First-principles data

Within SevenNet-l3i5 (machine-learned potential), La6Zn4AlSn (I4/mmm) is found to have a single-crystal elastic constant C44 of 26.12 GPa, a Poisson's ratio (Voigt–Reuss–Hill average) of 0.355, a longitudinal sound speed in the polycrystalline material of 3.255 km/s, a polycrystalline transverse sound velocity of 1.545 km/s and a θD from elastic constants of 171.2 K.
Within TM, Cu2AuAsSe4 (I-42m) is found to have an enthalpy of formation of 0.0 eV atom⁻¹.
Within DFT-PBEsol, Cs2NaLuI6 (Fm-3m) (remark: without LO-TO splitting) is found to have a highest Γ-point phonon frequency of 152 1/cm.
ZnSiSe3 (R-3) was studied in r2SCAN+D3(BJ), where its reciprocal of the direction-averaged inverse hole effective mass equals 0.372 m_0 and its ω_max(Γ) of the simulation cell equals 414.8 1/cm.